Computed values

LAK run on Ge_Hf in an MIM capacitor (monoclinic HfO₂(010) dielectric, Mo(110) electrodes, 5.6 extra O/nm²), site 2.8 Å from the electrode's outer plane (interface 1), 7 O neighbours, 9.4×10¹³ /cm² (remark: one site in one model; includes another atom's leaving its site) finished: number of Bader electrons that the electrode gains from the defect = -0.94, Bader charge of the Ge atom = 1.43 e
LAK run on chlorine interstitial in an ruthenium(0001)/amorphous HfO₂/ruthenium(0001) stack, interface 1, 1.8 Å from the electrode's surface plane, 10.5×10¹³ /cm² (remark: one site in one model) finished: number of Bader electrons that the electrode gains from the defect = -0.46, Bader charge of the Cl atom = -0.53 e
PBEsol run on Ti_Al in the Ru(0001)/a-Al₂O₃/Ru(0001) stack, mixed O/Ru site (3 O, 2 Ru), 2.3 Å from the electrode's outermost plane at interface 1, 10.5×10¹³ cm⁻² (remark: one site in one model) finished: number of Bader electrons that the electrode gains from the defect = 0.09, Bader charge of the Ti atom = 1.78 e
HSE06 run on H-for-O substitution in the TiN(001)/a-HfO₂/TiN(001) stack, mixed Hf/Ti site (2 Hf, 1 Ti), 1.8 Å from the electrode's outermost plane at interface 1, 8.6×10¹³ cm⁻² (remark: one site in one model) finished: number of Bader electrons that the electrode gains from the defect = 0.50, Bader charge of the H atom = -0.64 e